Formula	Case	Theory	Remark	Isotropic ¹⁹⁷Au hyperfine coupling a [MHz]	Axial ¹⁹⁷Au hyperfine coupling b (A∥ = a + 2b) [MHz]
Si	complex formed by substitutional sulfur and substitutional gold, charge 0, spin 1/2, about Cs symmetry, nucleus: Au with 3 Si at 2.35 to 2.38 Å and 1 S at 2.77 Å, part of the defect and with the most spin	DD-PBE0 on HSE06 geometries	transition-metal guests' couplings missed their lab check; the orbital term is left out, and may be large	-33.3	19.2